DFT results

ScIrFeGa (F-43m) was studied in HSE06, where its density of states within about 0.2 eV of the Fermi level equals 1.009 states/eV per atom, its spin polarisation near the Fermi level equals -61.78 % and its largest spin moment on one atom equals 3.073 μB.

Ta2VSiC4 (P3m1) was studied in r2SCAN, where its energy of formation equals -0.05 eV per atom.

Within PBEsol, YPd (Cmcm) is found to have a volume of 21.6 Å³ per atom.

Within MACE-MPA-0 (machine-learned potential), Sr4PbTeSe4 (I4/m) is found to have a shear modulus (Hill average) of 25.92 GPa, a Young's modulus (Hill average) of 64.40 GPa, an elastic constant C11 of 85.20 GPa, an elastic constant C12 of 22.11 GPa, an elastic constant C13 of 16.62 GPa and an elastic constant C33 of 93.78 GPa.

Ti4Ru3Al (Pmmm) was studied in LDA, where its calculated band gap equals 0.00 eV.

Ca2IrGaN (P4/mmm) was studied in HSE12+SOC, where its calculated band gap equals 0.00 eV.

WSi (P213) was studied in WC, where its density of states within about 0.2 eV of the Fermi level equals 0.573 states/eV per atom.

Within PET-OMat-S+D3(BJ) (machine-learned potential), ordered Cd0.125Zn0.875S0.625Se0.375 (P3m1) is found to have a lowest optical phonon at the zone centre (negative if imaginary) of 24.34 cm⁻¹, a mean lattice thermal conductivity at 300 K of 3.788 W/(m K), a lattice thermal conductivity across the c axis at 300 K of 4.812 W/(m K), a lattice thermal conductivity along the c axis at 300 K of 1.740 W/(m K) and a mean lattice thermal conductivity at 300 K with a single isotope of each element of 3.932 W/(m K).

Within r2SCAN, Na2TiF6 (P-31m) is found to have a calculated band gap of 5.50 eV.

Within PET-OMAD-S (machine-learned potential), WAg3 (Pmmm) is found to have a bulk modulus of 160 GPa.

AuMnSb (P4/nmm) was studied in r2SCAN (remark: not the ground state), where its net moment equals 1.48 μB per atom.

B2Se2ClF (Amm2) was studied in r²SCAN+D4 (remark: doubtful), where its mean electron mass equals 0.64 electron masses.